Simulation summary

LAK on r²SCAN geometries gives an O atom (neighbours Ga at 1.85 Å (which has 4 O), Zn at 1.89 Å (3 O), In at 2.27 Å (4 O); 3.57 Å from the defect) at an O vacancy holding one H (charge 0; as H on metal; the missing O was bonded to 2 In and 1 Ga; nearest metals Ga at 1.7 Å, In at 2.7 Å, Zn at 3.3 Å, Ga at 3.3 Å and In at 3.4 Å) in low-density amorphous InGaZnO4 (4.75 g/cm³) (remark: a learned potential made the glass) an integrated s spin density within the atom's PAW sphere of 0.008 electrons and a spin-up minus spin-down p occupancy of the atom's PAW sphere of 0.057 electrons.